## BaPt2Sb2(110) slab (C2/m, no. 12), 14.3 Å thick film
MACE-MPA-0 (machine-learned potential) results
surface formation energy: 0.56 J/m^2

## Sc4WRu5(110) slab (P4/mmm, no. 123), 8.9 Å thick film
PET-MAD-S 1.6 (machine-learned potential) results
surface formation energy: 2.29 J/m^2

## BeGeSb2(110) slab (I-42d, no. 122), 10.3 Å thick film
HISS results
remark: doubtful: it includes the strain energy of another functional's geometry
surface formation energy: 0.83 J/m^2

## UAu2 (P6/mmm), (10-10) surface, 8.3 Å film
r²SCAN results
remark: not the ground state; doubtful: it includes the strain energy of another functional's geometry
surface formation energy: 1.38 J/m^2

## NiTaO4(110) slab (I41md, no. 109), 4.6 Å thick film
r²SCAN results
surface formation energy: 1.07 J/m^2

## Hf2AgCu(110) slab (P4mm, no. 99), 9.4 Å thick film
GAM results
remark: doubtful: it includes the strain energy of another functional's geometry
surface formation energy: 1.95 J/m^2

## Ta2WC3(001) slab (I4/mmm, no. 139), 19.8 Å thick film
TM results
remark: doubtful: it includes the strain energy of another functional's geometry
surface formation energy: 1.62 J/m^2

## RbNbCl6(11-20) slab (R-3m, no. 166), 14.4 Å thick film
OFR2 results
remark: doubtful: it includes the strain energy of another functional's geometry
surface formation energy: 0.05 J/m^2

## CoNiCu6(11-20) slab (P3m1, no. 156), 3.7 Å thick film
EAM (force field) results
surface formation energy: 1.86 J/m^2

## Ti6Ru5Ir(001) slab (Immm, no. 71), 19.4 Å thick film
r²SCAN results
surface formation energy: 2.68 J/m^2

## SnGeSeTe(010) slab (Cc, no. 9), 8.4 Å thick film
DFT-LDA results
remark: doubtful: it includes the strain energy of another functional's geometry
surface formation energy: 0.41 J/m^2

## MgZn3SSe3(11-20) slab (P3m1, no. 156), 6.0 Å thick film
r2SCAN+SOC results
remark: doubtful: it includes the strain energy of another functional's geometry
surface formation energy: 0.43 J/m^2

## BaMg2Sn2(100) slab (P4/nmm, no. 129), 9.7 Å thick film
PET-OMAD-S (machine-learned potential) results
surface formation energy: 0.65 J/m^2

## YZr3C2S2(11-20) slab (P3m1, no. 156), 5.2 Å thick film
PET-MAD-S 1.6 (machine-learned potential) results
surface formation energy: 2.13 J/m^2

## Zr3Mn2Au(110) slab (P4/mmm, no. 123), 4.5 Å thick film
GGA-PBEsol results
surface formation energy: 1.75 J/m^2

## SrO3(100) slab (Aea2, no. 41), 17.6 Å thick film
r2SCAN+D3(BJ) results
surface formation energy: 0.66 J/m^2

## Co3Sn4 (R-3m), (0001) surface, 8.8 Å film
r2SCAN+rVV10 results
surface formation energy: 0.97 J/m^2

## AgZnPS4(100) slab (I-4, no. 82), 8.5 Å thick film
GGA-PBEsol results
surface formation energy: 0.29 J/m^2

## cobalt sulfarsenide (CoAsS) (Pmn21, no. 31), (010) surface plane, 13.6 Å thick film
HSE results
remark: doubtful: it includes the strain energy of another functional's geometry
surface formation energy: 2.06 J/m^2

## Sr2OTe(100) slab (Cmcm, no. 63), 10.6 Å thick film
r²SCAN results
surface formation energy: 0.72 J/m^2

## VRuGa(110) slab (I4mm, no. 107), 10.6 Å thick film
r2SCAN+SOC results
remark: doubtful: it includes the strain energy of another functional's geometry
surface formation energy: 1.80 J/m^2

## Sr4SbTe2Cl(100) slab (I4/mmm, no. 139), 6.5 Å thick film
PBEsol+D3(BJ) results
remark: doubtful: it includes the strain energy of another functional's geometry
surface formation energy: 0.58 J/m^2

## Ca2Ag(100) slab (I4/mmm, no. 139), 3.7 Å thick film
MACE-MPA-0 (machine-learned potential) results
surface formation energy: 0.57 J/m^2

## ilmenite-type calcium stannate(10-11) slab, 18.2 Å thick film
HSE results
surface formation energy: 1.36 J/m^2